{"formula": "CuRb2Se4V", "sg": "Fddd", "xc": "r2SCAN+rVV10", "volume per atom [Å³/atom]": 29}